First-principles data

Q: What does r2SCAN give for monoclinic ordered SnS<sub>0.6</sub>Te<sub>0.4</sub> (space group #12)?
A: The mean distance from the Sn site to its 6 nearest neighbours is 3.038 Å.

Task: estimate the PBEsol result for monoclinic Sn<sub>4</sub>Mg<sub>2</sub>Te<sub>2</sub>SSe<sub>3</sub> (space group #8).
Answer: mean distance from the Sn site to its 6 nearest neighbours 3.028 Å

Q: What does rVV10 give for W2Sn2Te5Se3 (space group Pm)?
A: The mean distance from the Sn site to its 6 nearest neighbours is 3.002 Å.

Q: What does PBEsol give for monoclinic Sn<sub>6</sub>S<sub>2</sub>Se<sub>3</sub>Te (space group #12)?
A: The mean distance from the Sn site to its 6 nearest neighbours is 2.970 Å.

Task: estimate the r2SCAN+rVV10 result for monoclinic Sn<sub>3</sub>Se<sub>4</sub>TeS (space group #8).
Answer: mean distance from the Sn site to its 6 nearest neighbours 2.731 Å

Task: estimate the rVV10 result for SnPdTe3S (space group Cm).
Answer: mean distance from the Sn site to its 6 nearest neighbours 3.037 Å

Q: What does r2SCAN+D3(BJ) give for monoclinic ordered SnS<sub>0.5</sub>Se<sub>1.5</sub> (space group #6)?
A: The mean distance from the Sn site to its 6 nearest neighbours is 2.676 Å.

Task: estimate the r2SCAN+rVV10 result for monoclinic Sn<sub>2</sub>HfSe<sub>5</sub>Te (space group #8).
Answer: mean distance from the Sn site to its 6 nearest neighbours 2.757 Å

Q: What does r2SCAN give for monoclinic Sn<sub>4</sub>AsSbBr<sub>2</sub> (space group #10)?
A: The mean distance from the Sn site to its 6 nearest neighbours is 3.129 Å.

Q: What does r2SCAN+D3(BJ) give for monoclinic SnMoS<sub>4</sub> (tin molybdenum sulfide) (space group #6)?
A: The mean distance from the Sn site to its 6 nearest neighbours is 2.630 Å.

Task: estimate the r2SCAN+D3(BJ) result for monoclinic HfSnSe<sub>4</sub> (hafnium tin selenide) (space group #10).
Answer: mean distance from the Sn site to its 6 nearest neighbours 2.714 Å